First-principles data

Formula & System & Method & Remark & Mo contribution to the conduction band minimum [%] & Minority-spin CBM minus majority-spin CBM [eV] \\
\hline
rutile GeO2 (P42/mnm) with Mo on 2.08% of the Ge sites (7.5×10²⁰ cm⁻³) & periodic array of neutral dopants, at the undoped r2SCAN lattice, no spin-orbit coupling & TASK on r²SCAN geometries & not checked against measurements & 0.3 & 0.012 \\